Computed values

LAK + Boltzmann transport with a constant mean free path predicts that HfRhSi in Pnma (geometry optimized at the r²SCAN level, axis convention b < a < c) (remark: the same calculation in r2SCAN missed its lab check; a component's sign depends on the scattering that is assumed) has an ordinary weak-field Hall coefficient at 295 K (negative if electron-like) (field along a) of -0.929 ×10⁻¹⁰ m³/C, an ordinary weak-field Hall coefficient at 295 K (negative if electron-like) (field along b) of 1.98 ×10⁻¹⁰ m³/C, an ordinary weak-field Hall coefficient at 295 K (negative if electron-like) (field along c) of 1.02 ×10⁻¹⁰ m³/C and an ordinary weak-field Hall coefficient at 295 K (negative if electron-like) (averaged over directions) of 0.690 ×10⁻¹⁰ m³/C. ωB97M-V//ωB97X-D3(BJ) predicts that gaseous MgCl(OEt) (name: chloro(ethoxo)magnesium) has a Mg 3s share of the extra electron's orbital in the relaxed anion of 63 %, a Cl 3p share of the extra electron's orbital in the relaxed anion of 6 %, a share of the extra electron's orbital in the relaxed anion that lies outside the free atoms' occupied shells of 26 % and a root-mean-square radius of the extra electron's orbital in the relaxed anion of 2.3 Å. binary-encounter-Bethe (BEB) theory on Hartree-Fock orbitals with an ωB97M-V threshold gives gaseous BMe2Et (name: ethyldimethylborane) (remark: not checked against measurements) a total electron-impact ionization cross section at 12 eV of 0.213 Å², a total electron-impact ionization cross section at 15 eV of 1.18 Å², a total electron-impact ionization cross section at 20 eV of 4.32 Å², a total electron-impact ionization cross section at 30 eV of 8.88 Å², a total electron-impact ionization cross section at 50 eV of 12.7 Å² and a total electron-impact ionization cross section at 70 eV of 13.4 Å². transition-state theory on optB88-vdW//r2SCAN+rVV10 predicts that the reaction [C6H5N]H* + Hf(NEtMe)4 → [C6H5N]Hf(NEtMe)3* + HNEtMe (Hf(NEtMe)4 = tetrakis(ethylmethylamido)hafnium) at a full inhibitor layer of aniline (bound by aniline + OH* → C6H6N* + H2O; 4.2 per nm²), less one molecule per cell, on amorphous HfO$_2$ with 6.7 OH/nm² (10 Pa gas pressure, 1.19 nm² cell) (remark: not checked against measurements; crowded by its periodic images; one patch of a glass that a learned potential made; with estimated vibrations) has a log10 of the net rate per site in s⁻¹, ignoring competing reactions (150 °C) of -2.9, a log10 of the net rate per site in s⁻¹, ignoring competing reactions (250 °C) of -3.1 and a log10 of the net rate per site in s⁻¹, ignoring competing reactions (350 °C) of -3.2. optB88-vdW//rev-vdW-DF2 predicts that the reaction CH3CH(CH3)NC(CH3)NC(CH3)CH3* → CH3CH(CH3)NC(CH3)NC(CH2)CH3* + H* on Ni-terminated δ-Ni2Si(100) (axes b < a < c) (remark: not checked against measurements) has a reaction energy (each species adsorbed separately) of 0.00 eV. r2SCAN (VASP) gives Tl solute atom at an Ge lattice site, coherent TB on (111), in Ge in Fd$\bar{3}$m (defect charge -1, its bulk site taken as zero) (remark: not checked against measurements) a site energy (1.2 Å from the fault's middle, in hexagonal stacking) of -0.034 eV, a site energy (2.1 Å from the fault's middle, in cubic stacking) of 0.006 eV, a site energy (4.5 Å from the fault's middle, in cubic stacking) of 0.006 eV and a site energy (5.3 Å from the fault's middle, in cubic stacking) of 0.004 eV. LAK gives Al on Hf's site in a stack of monoclinic HfO$_2$(001) between TaN(001) electrodes (8.8 angstrom from the electrode's outer atomic plane at interface no. 2, inside monoclinic HfO$_2$, bonding partners 7 O, 7.5×10¹³ per square centimetre) (remark: one site in one model; not checked against measurements) a formation energy at the electrode's Fermi level (against fcc Al and hcp Hf) of 1.44 eV. ωB97M-V//ωB97X-D3(BJ) gives the dissociation of MoCl$_5$ into MoCl$_4$ and Cl in the gas phase (remark: not checked against measurements) a bond dissociation energy at 0 K of 1.68 eV.